At the SCAN level, NbMo3N4 (#10) shows a density of states within about 0.2 eV of the Fermi level of 0.467 states/eV per atom.
According to DFT (PBE), WGeSi (#107) (+0.75% biaxial strain in the (001) plane) has a calculated band gap of 0.00 eV.
According to MACE-MPA-0 (machine-learned potential), Zr2InBiTe2 (#115) has a bulk modulus of 84 GPa.
At the DFT (PBEsol) level, CoCuSbAs (#156) shows a volume of 16.0 Å³ per atom.